Calculated properties

| formula | symmetry | system | theory | result |
|---|---|---|---|---|
| Cu3ScO6 | Cmmm | - | r2SCAN+U | average volume per atom 10.2 Å³/atom |
| potassium zinc telluride (K2Zn3Te4) | Ibam, orthorhombic | - | r2SCAN+rVV10 | computed lowest direct bandgap 2.00 eV |
| copper palladium aluminum oxide (CuPdAl2O4) | R-3m, rhombohedral | - | r²SCAN | formation enthalpy -2.26 eV atom⁻¹ |
| Na4O5Te | P-1, triclinic | - | HSE06 | computed electronic band gap 4.02 eV |
| cobalt aluminum oxide (Co3AlO6) | R3, rhombohedral | - | DD-r2SCANH | computed electronic band gap 3.27 eV |
| rubidium gallium telluride (RbGaTe2) | C2/m, monoclinic | - | r2SCAN+rVV10 | G 8.1 GPa; elastic modulus (E) 20.6 GPa |
| scandium zirconium phosphide (ScZrP2) | P4/mmm, tetragonal | spin-orbit: if heavy | r²SCAN | logarithmic moment ω_log of the Eliashberg spectral function at the r2SCAN level, after any spin-orbit correction 21.7 meV; r2SCAN London penetration depth λ_L in the clean limit, including any SOC correction 43 nm; coherence length ξ of the defect-free superconductor from r2SCAN, with any correction for spin-orbit interaction 3240 nm; relative spread of the superconducting gap over the Fermi surface (r2SCAN, with any SOC correction) 403 %; λ_ep⟨(ħω)²⟩ in r²SCAN, including any correction for spin–orbit coupling 256 meV² |
| thorium osmium telluride (Th5OsTe4) | P4/m, tetragonal | - | r2SCAN+rVV10 | computed electronic band gap 0.00 eV |